{"compound": "B2C2Ir6LuY", "space_group": "No. 187", "method": "RPBE", "remark": "doubtful: the cell and its end members may not have kept one structure", "mixing enthalpy with respect to P6/mmm LuYIr6B4 and P6/mmm LuYIr6C4 [meV per atom]": -6.401}
{"compound": "B3CIr6LuY", "space_group": "No. 187", "method": "SCAN", "remark": "doubtful: it includes the strain energy of another functional's geometry", "mixing enthalpy with respect to P6/mmm LuYIr6B4 and P6/mmm LuYIr6C4 [meV per atom]": -7.111}